DFT results

compound  space group  case  theory  result
WCo2Be  Fm-3m  elements: metals  r2SCAN  lowest E_f (antisite pair) 1.30 eV
ordered Ti3Ge0.5Si0.5  P-4  -  r2SCAN  volume 17 Å³ per atom
TlTaF6  R-3  -  r2SCAN  bulk modulus B0 20 GPa
NiScAlO4 (110)  P4122  -  r2SCAN+U  surface formation energy 1.7 J/m2
Sc6PtCu26Al3  P-4m2  -  r2SCAN  volume 13 Å³ per atom
Li2MgSiS4  Pnma  -  HSE06  E_f -1.3 eV/atom
Sc2HfPt3SnSb2  Cmc21  -  r2SCAN+rVV10  volume 20 Å³ per atom
ScFe4Co3  P4/mmm  -  r2SCAN  total magnetic moment per atom 0.0 μ_B/atom